DFT results

Mg2SiO4 (Cmc2_1), H substituting for O (site 1 of 4), 1 out of 24 | DD-r²SCANH | calculated widest DOS gap near the Fermi level E_F: 4.870 eV | calculated HOMO-LUMO gap: 3.496 eV | net spin magnetization integrated over the cell: 1 Bohr magnetons | highest spin magnetic moment among all atomic sites: 0.137 Bohr magnetons; vs observed: undoped Mg2SiO4 (forsterite, Pnma): band gap 8.7 eV (300 K, normal-incidence specular reflectance)
NpRh2Ge2 (I4/mmm), (100) slab, slab thickness = 6.1 Å | DFT (LDA) | net spin moment: 0.84 Bohr magnetons per atom
TaIr2Ga, film, in (100) orientation,, ~8 Å thick ({110} of the parent tetragonal lattice) | HLE17 (remark: doubtful) | density of states within about 0.2 eV of the Fermi energy: 0.708 states/eV per atom
Ta2Nb5 (R-3m) | DFT-r2SCAN | average volume per atom: 18.0 Å^3/atom
Ta4AlSi (I422), W substituting for Ta, 1 out of 16 | DFT-HSE06 | density of states within about 0.4 eV of the Fermi energy: 0.460 states/eV per atom
Cs4H3Br (Pmmm), neutral Cs vacancy defect (site 1 of 3), simulation box of 32 atoms | DFT-r2SCAN | net spin magnetization integrated over the cell: 1 Bohr magnetons | highest spin magnetic moment among all atomic sites: 0.151 Bohr magnetons
SnHgS2 (R-3m) | PET-OMAD-S (machine-learned potential) (remark: without LO-TO splitting) | highest-frequency Γ mode without LO–TO splitting: 334 cm-1
Nb5Mn (P4/mmm), (110) slab, slab thickness = 9.0 Å | DFT-HSE06 | work function Φ: 4.53 eV
In2GaTeSe2 (Cm), freestanding sheet, 1L | SG4 (remark: doubtful: it includes the strain energy of another functional's geometry) | ΔE_f: -0.38 eV/atom
Cu7Al6 (R-3m), (10-11) slab, slab thickness = 8.3 Å | r²SCAN+D3(BJ) | density of states within about 0.2 eV of the Fermi energy: 0.334 states/eV per atom
Pt3Sn4 (R-3m), neutral Pt vacancy (next to 1 Pt and 7 Sn), 28-atom cell | DFT-PBEsol | density of states within about 0.4 eV of the Fermi energy: 0.371 states/eV per atom
Sn5Ge7 (Cm) | DFT-HSE06 | density of states within about 0.4 eV of the Fermi energy: 0.034 states/eV per atom